DFT results

1. AlCl3 on the clean Ti-terminated TiN(111) surface, non-dissociative adsorption, θ = 1.08 nm⁻²: rev-vdW-DF2 (remark: the same calculation in r2SCAN+rVV10 missed its lab check; at best metastable, as a reacted form is lower in r2SCAN+rVV10) ΔE_ads relative to ½ Al2Cl6(g) -2.27 eV
2. pristine AlN(11-20), reaction InCH3(g) → InCH3* (adsorption of a growth species), calculated in a cell of 1.07 square nanometers: rev-vdW-DF2//r2SCAN+rVV10 (remark: not checked against measurements) adsorption energy (negative if bound) -2.15 eV